Calculated properties

Ti₄ZrCu (P4/mmm, no. 123) was studied in r²SCAN, where its resistivity times mean free path, ρλ (along c) equals 18.83 10⁻¹⁶ Ω m². AuAlSeS (Pma2, no. 28) was studied in optB88-vdW, where its hole mass (harmonic mean over directions) equals 0.334 m_e, its shear modulus (Hill average) equals 14.47 GPa, its Young's modulus (Hill average) equals 36.39 GPa, its highest zone-centre vibration of the computed cell equals 467.3 cm⁻¹ and its Poisson's ratio (Hill average) equals 0.258. La5LiS8 (I-4) was studied in TASK (remark: doubtful), where its hole mass (harmonic mean over directions) equals 1.025 m_e. WRu₂Ni (I4/mmm, no. 139) was studied in PBEsol, where its elastic Debye temperature equals 439.8 K.